According to hybrid DFT (HSE06), CaSc2O4 [Pnma] (+3.6% shear strain between [100] and [010]) has a computed direct band gap of 5.218 eV.
According to M06-2X, n = 3 Ruddlesden–Popper Sr4Ti3O10 (at a pressure of 12 GPa) has a computed direct band gap of 7.269 eV.
At the hybrid DFT (HSE06) level, Na5AgAs2S8 [Pm] (+1.5% uniaxial strain along [010]) shows a computed direct band gap of 2.949 eV.
At the LDA (VWN) level, KIrSe2 [R-3m] shows a computed direct band gap of 0.943 eV.
At the hybrid DFT (HSE06) level, Al5GaSb5As [P1, triclinic] shows a computed direct band gap of 1.630 eV and a mh* (harmonic average over directions) of 0.190 m_0.
According to evGW0@r2SCAN, Ag2ZnAl2S5 [Cm, monoclinic] has a computed direct band gap of 2.622 eV.
According to hybrid DFT (HSE06), RbCdSbCl6 [P312, trigonal] (-1.2% biaxial strain parallel to (0001)) has a computed direct band gap of 4.409 eV, an elastic strain energy of 1.037 meV atom⁻¹ and an average in-plane normal stress (+ tensile, − compressive) of -0.369 GPa.
According to SCAN, Ta3NbO10 [P1] (+3% uniaxial strain along [100]) has a computed direct band gap of 3.472 eV.